| crystal | space group | case | theory | remark | result |
|---|---|---|---|---|---|
| Sb(BF<sub>4</sub>)F<sub>4</sub> | P2<sub>1</sub>/c | - | r2SCAN+rVV10 | - | bulk modulus 14 GPa |
| (111)-oriented TiMo<sub>7</sub> surface | P4/mmm | - | r2SCAN | - | surface energy 3.26 J/m² |
| (001)-oriented Sr<sub>3</sub>AlSb<sub>3</sub> surface | Cmce | - | r2SCAN | - | surface energy 0.37 J/m² |
| (112)-oriented LiSr<sub>2</sub>Ga<sub>7</sub> surface | P-4m2 | - | r2SCAN | on (112), next to Ga, Li and Sr | energy of H2's fragments side by side in r2SCAN -0.81 eV |
| (10-11)-oriented NbNi surface | R-3m | - | r2SCAN | - | surface energy 2.61 J/m² |
| Ga<sub>2</sub>BiTe | P4/mmm | - | r2SCAN+rVV10 | - | net magnetic moment 0.00 μB per atom |
| BaSrNiWO6 | F-43m | (110) surface | HSE06, as a correction to r2SCAN+U+rVV10 | about 1.0 eV less on a face of like energy | ionisation energy by HSE06 7.13 eV; electron affinity by HSE06 at the most stable face 2.60 eV |
| ThCd<sub>3</sub> | P6<sub>3</sub>/mmc | - | r2SCAN | - | density 9.51 g/cm³; energy above competing phases 3 meV/atom; cohesive energy 2.47 eV/atom; states at Fermi level 0.46 per eV per atom |
| PbZrO4 | P2/c | (010) surface | r2SCAN | - | semilocal ionisation energy 7.24 eV; semilocal electron affinity 4.94 eV |
| Ca<sub>6</sub>Zn<sub>23</sub> | Fm-3m | - | r2SCAN+rVV10 | the magnetic order is undecided | net magnetic moment 0.03 μB per atom |
| Hf<sub>2</sub>CuP | P2<sub>1</sub>/m | - | r2SCAN | - | density 11.42 g/cm³; energy above competing phases -9 meV/atom; cohesive energy 5.87 eV/atom; states at Fermi level 0.51 per eV per atom |
| Fe<sub>4</sub>Co<sub>5</sub> | I4/mmm | - | r2SCAN | - | root-mean-square Fermi velocity 5.53 10⁵ m/s; plasma frequency along a 6.37 eV; plasma frequency along b 6.37 eV; plasma frequency along c 6.76 eV |
| Sr4Bi3 | I-43d | - | r2SCAN+rVV10 | - | density 6.29 g/cm³; energy above competing phases 22 meV/atom; cohesive energy 3.30 eV/atom; states at Fermi level 0.81 per eV per atom |
| (10-17)-oriented Li<sub>5</sub>ICl<sub>4</sub> surface | R-3m | - | r2SCAN | - | surface energy 0.10 J/m² |
| ZrWSi | Pnma | - | PBEsol | - | resistivity times mean free path 19.9 10⁻¹⁶ Ω m²; resistivity times mean free path, along the best axis 15.7 10⁻¹⁶ Ω m²; resistivity times mean free path, along the worst axis 24.9 10⁻¹⁶ Ω m²; spin polarisation of the current, negative for the minority spin 0.00 % |
| Tb<sub>5</sub>Pd<sub>2</sub>Bi | I4/mcm | - | r2SCAN | - | formation energy -0.78 eV per atom |
| TlCdHfF<sub>7</sub> | Cmcm | - | PBE0 | - | net magnetic moment 0.00 μB per atom |
| Magnéli phase V<sub>5</sub>O<sub>9</sub> | - | - | r2SCAN | - | largest atomic moment 1.29 μB; magnetisation 0.58 T; size of the spin polarisation at Fermi level 100 %; lead of parallel spins over the best other order 18 meV per magnetic atom |
| L21 Ni<sub>2</sub>NbGa | - | - | RPA on RPBE's orbitals, for r2SCAN+rVV10's lowest face | - | surface energy by the RPA 2.20 J/m² |
| CaMg4Sn2 | R-3m | - | RPBE | −0.10 eV on another face | adsorption energy of N by RPBE -0.81 eV |
| SrCuF<sub>4</sub> | I4/mcm | bands: r2scan | r2SCAN | - | width W of the frontier d bands 0.33 eV; strongest hopping in the frontier d bands 0.027 eV; spread of the frontier d orbitals' levels 0.00 eV |
| Sr<sub>2</sub>Pd<sub>4</sub>In<sub>3</sub> | Cmce | - | r2SCAN | - | shear modulus 23 GPa; Young's modulus 63 GPa |
| Sc<sub>2</sub>Ni<sub>2</sub>In | P4/mbm | - | PBEsol | - | net magnetic moment 0.00 μB per atom |
| Co<sub>3</sub>Be<sub>5</sub> | Im-3m | - | RPBE | +0.57 eV on another face | adsorption energy of H less that of OH by RPBE 0.26 eV |